First-principles data

formula	system	functional	remark	reacting Mo-N distance at the transition state [Å]	reacting N-H distance at the transition state [Å]	reacting Mo-Cl distance at the transition state [Å]	reacting H-Cl distance at the transition state [Å]
a-Si₃N₄ with an areal density of 4.3 per nm² for NH₂ and 4.3 per nm² for NH	reaction N-H* + MoO2Cl2 → N-MoO2Cl* + HCl at a full inhibitor layer of CF3COOH (bound by CF3COOH + NH2* → C2O2F3* + NH3; 3.4 per nm²), less one molecule per cell,, 1.16 nm² periodic slab model	r²SCAN+rVV10	one patch of a glass that a learned potential made; the slab has a lower form	2.03	1.52	3.46	1.41